| Formula | System | Method | Remark | Result |
|---|---|---|---|---|
| amorphous SiO2 with one OH group to six Si (modelled as Si36O75H6) | reaction Si-OH + HF → Si-F + H2O of one molecule with one Si-OH bond, at one 1.6 Å bond picked for a low product, with the attacked Si bonded to 4 O, and the leaving O to 1 H and 1 Si at an angle of 118° to the bond | r2SCAN+rVV10 | the glass is a bond-switching model; the highest of 2 saddles | computed gap of the cell at Γ (at the transition state) 6.04 eV |
| borophosphosilicate glass (Si28B6P4O75, B:P:Si = 3:2:14) | reaction P-O + HF → P-F + H-O of one molecule with one P-O bond, one representative 1.56 Å P–O bond in a 134° P–O–Si linkage, with 4 O ligands on the attacked P and 1 P and 1 Si on the leaving O | r2SCAN+rVV10 | the glass is a bond-switching model | computed gap of the cell at Γ (before the molecule comes) 5.71 eV; computed gap of the cell at Γ (with the molecule beside it, before it reacts) 5.78 eV; computed gap of the cell at Γ (in the product) 5.84 eV |
| SiOCN glass (H atomic fraction 11%, model stoichiometry Si40O40N18C10H14) | reaction Si-N + H2 → Si-H + H-N of one molecule with one Si-N bond, for one 1.73 Å Si–N bond chosen for a low-energy transition state, attacked Si bonded to 2 O, 1 N and 1 C, leaving N bonded to 3 Si at 107° and 135° to that bond | r2SCAN+rVV10 | the glass is a bond-switching model; the highest of 2 saddles; the attacked bond doesn't fully break | computed gap of the cell at Γ (at the transition state) 4.30 eV |
| Al2SiO5 glass | reaction Si-O + NH3 → Si-NH2 + H-O of one molecule with one Si-O bond, one representative 1.61 Å Si–O bond in a 150° Si–O–Al linkage, with 4 O ligands on the attacked Si and 1 Si and 1 Al on the leaving O | PBE0-D3(BJ) on r2SCAN+rVV10 geometries | a learned potential made the glass | computed gap of the cell at Γ (before the molecule comes) 6.51 eV; computed gap of the cell at Γ (with the molecule beside it, before it reacts) 6.64 eV |
| FSG dielectric (SiOF) with [F] = 7 at.% (Si36F8O68) | reaction Si-F + H2 → Si-H + HF of one molecule with one Si-F bond, cleavage of one 1.59 Å bond chosen for a low-lying transition state, the Si under attack having one F neighbor at 1.59 Å and three O at 1.61, 1.61 and 1.61 Å, the leaving F bonded to 1 Si | PBE0-D3(BJ) on r2SCAN+rVV10 geometries | the glass is a bond-switching model | computed gap of the cell at Γ (before the molecule comes) 8.41 eV; computed gap of the cell at Γ (with the molecule beside it, before it reacts) 8.45 eV; computed gap of the cell at Γ (at the transition state) 8.44 eV; computed gap of the cell at Γ (in the product) 8.45 eV |
| Ta2O5 glass | reaction Ta-O + H2O → Ta-OH + H-O of one molecule with one Ta-O bond, scission of a representative 2.05 Å bond, with 6 O around the attacked tantalum and 3 Ta around the leaving oxygen, whose other bonds lie 108° and 124° from it | PBE0-D3(BJ) on r2SCAN+rVV10 geometries | a learned potential made the glass | computed gap of the cell at Γ (before the molecule comes) 5.52 eV; computed gap of the cell at Γ (with the molecule beside it, before it reacts) 5.44 eV |
| porous organosilicate glass (SiCOH) with two methyl groups to three Si (modelled as Si27C18O45H54) | reaction Si-O + NH3 → Si-NH2 + H-O of one molecule with one Si-O bond, at one 1.63 Å bond picked for a low product, with the attacked Si bonded to 3 O and 1 C, and the leaving O to 2 Si at an angle of 138° to the bond | PBE0-D3(BJ) on r2SCAN+rVV10 geometries | the glass is a bond-switching model | computed gap of the cell at Γ (before the molecule comes) 7.82 eV; computed gap of the cell at Γ (with the molecule beside it, before it reacts) 6.89 eV; computed gap of the cell at Γ (at the transition state) 6.87 eV; computed gap of the cell at Γ (in the product) 7.40 eV |
| GeO2 glass | reaction Ge-O + HF → Ge-F + H-O of one molecule with one Ge-O bond, single 1.73 Å bond picked for low TS energy, attacked Ge 4-fold coordinated by O, leaving O 2-fold coordinated by Ge, bond angle at that O 130° | PBE0-D3(BJ) on r2SCAN+rVV10 geometries | a learned potential made the glass | computed gap of the cell at Γ (before the molecule comes) 6.01 eV; computed gap of the cell at Γ (with the molecule beside it, before it reacts) 5.99 eV |
| carbon-doped oxide (SiCOH) with one CH3 per Si (amorphous Si22C22O33H66 model) | reaction Si-O + H2 → Si-H + H-O of one molecule with one Si-O bond, one bond chosen for a low TS, 1.63 Å long, coordination 3 O + 1 C at the attacked Si and 2 Si at the leaving O, angle at that O 132° | PBE0-D3(BJ) on r2SCAN+rVV10 geometries | the glass is a bond-switching model | computed gap of the cell at Γ (before the molecule comes) 7.60 eV; computed gap of the cell at Γ (with the molecule beside it, before it reacts) 7.66 eV; computed gap of the cell at Γ (at the transition state) 6.71 eV; computed gap of the cell at Γ (in the product) 7.70 eV |
| organosilicate glass (SiCOH) with CH2 as a quarter of its bridges (modelled as Si32C16O48H32) | reaction Si-O + NH3 → Si-NH2 + H-O of one molecule with one Si-O bond, at one 1.62 Å bond picked for a low product, with the attacked Si bonded to 4 O, and the leaving O to 2 Si at an angle of 131° to the bond | r2SCAN+rVV10 | the glass is a bond-switching model | computed gap of the cell at Γ (before the molecule comes) 5.43 eV; computed gap of the cell at Γ (with the molecule beside it, before it reacts) 5.22 eV; computed gap of the cell at Γ (at the transition state) 4.76 eV; computed gap of the cell at Γ (in the product) 4.90 eV |
| borosilicate glass with four B to 15 Si (modelled as Si30B8O72) | reaction Si-O + HF → Si-F + H-O of one molecule with one Si-O bond, at one 1.63 Å bond picked as typical, with the attacked Si bonded to 4 O, and the leaving O to 2 Si at an angle of 124° to the bond | PBE0-D3(BJ) on r2SCAN+rVV10 geometries | the glass is a bond-switching model | computed gap of the cell at Γ (before the molecule comes) 8.25 eV; computed gap of the cell at Γ (with the molecule beside it, before it reacts) 8.25 eV; computed gap of the cell at Γ (in the product) 8.18 eV |
| organosilicate glass (SiCOH) with one methyl group to three Si (modelled as Si30C10O55H30) | reaction Si-O + HCl → Si-Cl + H-O of one molecule with one Si-O bond, at one 1.62 Å bond picked as typical, with the attacked Si bonded to 4 O, and the leaving O to 2 Si at an angle of 137° to the bond | PBE0-D3(BJ) on r2SCAN+rVV10 geometries | the glass is a bond-switching model; the highest of 2 saddles; a higher saddle may lie on the way | computed gap of the cell at Γ (at the transition state) 7.36 eV |